First-principles data

| Formula | Case | Theory | Remark | Mean ICOHP for H-Ge pairs where the added H binds to 1 Ge [eV] | avg. H-Ge bond order from ICOBI, added H on 1 Ge |
|---|---|---|---|---|---|
| Ge(111) terminated with 1 ML H (one per top Ge atom) and carrying an extra 9.6 H/nm² | 1.25 nm² supercell | r²SCAN+rVV10 | a rebuilt layer, which a real surface needn't reach; from a provisional projection | -6.02 | 0.95 |